When O-precovered Rh(111) (6.0 O per nm²) with adsorbed PF3 (1.01 nm² of surface per periodic cell) is calculated with rev-vdW-DF2, the shortest bond from adsorbate P to surface Rh is 2.16 Å and the F-P bond length within the adsorbate is 1.57 Å.